DFT results

vdW-DF3-opt1 gives a neutral Sn vacancy (VSn) in ScSn$_{2}$Zr$_{3}$ in No. 115 (24-atom cell) a density of states within about 0.4 eV of the Fermi level of 1.008 states/eV per atom. LDA gives a thin (10$\bar{1}$0)-oriented layer of Pt$_{3}$Sr$_{2}$Zn$_{6}$ (about 13 Å thick (on the ordered crystal's own axes)) a work function of 3.62 eV.